| compound | symmetry | case | functional | remark | result |
|---|---|---|---|---|---|
| cobalt monoboride | Cmcm, #63 | +2.4% uniaxial strain along [100] | rev-vdW-DF2 | - | lowest zone-center optical phonon frequency (negative if imaginary) 178.3 1/cm |
| face-centered cubic tantalum | - | - | SevenNet-l3i5 (machine-learned potential) | doubtful: the cell is unstable against strain in DFT | single-crystal elastic constant C11 181.1 GPa; single-crystal elastic constant C12 180.2 GPa; single-crystal elastic constant C44 -14.87 GPa |
| HfPtS₄ | P3m1, #156 | on the lattice of HfSnS4 | r2SCAN+D3(BJ) | - | bulk modulus 25 GPa |
| In₂N₇Sc₅ | C2/m, #12 | +1.6% biaxial strain in the (010) plane | LDA | - | calculated minimum vertical band gap 0.812 eV |